First-principles data

compound; case; theory; remark; result
short-circuited TiN(111)/AlN(0001)/TiN(111) capacitor with a wurtzite film and N-terminated electrodes; 8 cation planes thick, rock-salt TiN strained to fit the film, abrupt single-domain model, at the interface that the polarization points away from; r2SCAN+rVV10; "not checked against measurements; an electrode reconstructed"; "areal density of contacts between nitrogen in the film and titanium in the electrode 12.0 per nm²; d_min(N_film–Ti_electrode) 2.02 Å; ⟨d⟩ of N(film)–Ti(electrode) contacts 2.02 Å; areal density of contacts between aluminum in the film and titanium in the electrode 36.0 per nm²; d_min(Al_film–Ti_electrode) 3.16 Å; ⟨d⟩ of Al(film)–Ti(electrode) contacts 3.16 Å"
a shorted capacitor of wurtzite GaN (0001) between N-ended TiN(111) electrodes; 8 cation planes thick, rock-salt TiN strained to fit the film, abrupt single-domain model, at the interface that the polarization points away from; r2SCAN+rVV10; "not checked against measurements; the electrode is strained by up to 6.6%; an electrode reconstructed"; "areal density of contacts between nitrogen in the film and titanium in the electrode 11.4 per nm²; d_min(N_film–Ti_electrode) 2.04 Å; ⟨d⟩ of N(film)–Ti(electrode) contacts 2.04 Å; areal density of contacts between gallium in the film and titanium in the electrode 34.2 per nm²; d_min(Ga_film–Ti_electrode) 3.25 Å; ⟨d⟩ of Ga(film)–Ti(electrode) contacts 3.25 Å"